DFT (r2SCAN) predicts that the point defect Pt_Cu in CsCl-type PdCu (3.12% Pt) (remark: doubtful) has a density of states within about 0.4 eV of the Fermi level of 1.014 states/eV per atom.
HSE03 predicts that Ba3Ca intermetallic in C2/m, no. 12 has a density of states within about 0.4 eV of the Fermi level of 1.519 states/eV per atom.
DFT (PBEsol) gives CdHg4Se2S3 in C2 a volume of 26.7 Å³/atom.
DFT (r2SCAN) gives Zr substituting for Fe (next to 8 Fe) in D03 Fe3Ga in Fm-3m (1 in 24) a lattice constant a of 5.849 Å, a mean distance from the doped site to its 8 nearest neighbours of 2.612 Å and a change in volume per atom of 2.852 %.
DFT (PBEsol) predicts that LaZn2GaGe (lanthanum zinc gallium germanide) in Imm2, no. 44 has a density of states within about 0.2 eV of the Fermi level of 0.283 states/eV per atom, a shear modulus (Hill average) of 41.13 GPa, a Young's modulus (Hill average) of 105.5 GPa, a Poisson's ratio (Hill average) of 0.283, a longitudinal speed of sound in a polycrystal of 4.348 km/s and a transverse speed of sound in a polycrystal of 2.393 km/s.
PET-OMat-S (machine-learned potential) gives the point defect Sc_Ni in Cu3Au-type PtNi3 (1 in 24) a substitution energy of -1.79 eV.
r2SCAN+D3(BJ) gives the point defect V_La× in La2ZnGe (lanthanum zinc germanide) in Fm-3m, no. 225 (32-atom cell, from the pure elements) a formation energy of 1.85 eV.
DFT (r2SCAN) predicts that Zr2Ti3VN8 in Cm has a formation energy of -1.64 eV/atom.
r2SCAN+SOC gives the (11-20) surface of TaCu2 in P6/mmm (4.2 Å film) a surface energy of 2.19 J/m2.
hybrid DFT (HSE06) gives Cs2AgAuCl6 (cesium silver gold chloride) in I4/mmm, no. 139 a hole mass (harmonic mean over directions) of 0.568 m_e.
r2SCAN+D3(BJ) predicts that K2Ba2Hg2BiSb in P-4m2, no. 115 has a hole mass (harmonic mean over directions) of 0.319 m_e.
DFT (LDA) predicts that a sheet of ZrSnS4 in C2/m (2 layers) has an electron affinity of 5.69 eV.
DFT (r2SCAN) gives a neutral Nb-on-Mo antisite (site 4 of 4) in NbMo15 in Pm-3m (32-atom cell) a density of states within about 0.4 eV of the Fermi level of 0.533 states/eV per atom.
r2SCAN+rVV10 gives the point defect Te_W× (next to 6 Se) in TaWSe3Te in P3m1, no. 156 (36-atom cell) a mean outward shift of the defect site's first shell of neighbours of 0.218 Å and a largest shift of a host atom of 0.287 Å.
DFT (r2SCAN) predicts that the point defect V_Sc× (8-fold site) in Sc3Cu2Al intermetallic in P4/mmm, no. 123 (24-atom cell) has a density of states within about 0.4 eV of the Fermi level of 0.638 states/eV per atom.
rev-vdW-DF2 predicts that Pt substituting for Nb in A15 Nb3Si in Pm-3n (1 in 24) (remark: doubtful: it includes the strain energy of another functional's geometry) has a substitution energy of -1.19 eV.